r2SCAN+D4 gives monoclinic GaAlIn2S2Se2 (Pm) (remark: doubtful: it includes the strain energy of another functional's geometry) an energy of mixing ΔE_mix (reference states: InGaSSe and InAlSSe, both in space group Pm) of -13.35 meV/atom.